First-principles data

transition-state theory on optB88-vdW//r²SCAN+rVV10 (no better than guessing on published processes) predicts that the initial uptake of tricarbonyl(trimethylenemethane)ruthenium with no inhibitor on TiN(111), with a full layer of F in the places of the next N versus amorphous SiO2 with 4.1 OH per nm² (precursor at 10 Pa) (remark: r2SCAN+rVV10 missed its lab check on sticking probabilities; first steps on ideal surfaces, not a film's selectivity; one patch of a glass that a learned potential made; the reference surface relaxed to a lower form; the slab has a lower form; this approach missed its lab check on selectivity; uptake on F-covered TiN may be too high) has a log10 of the uptake rate on F-covered TiN over that on SiO2 (150 °C) of -14.3.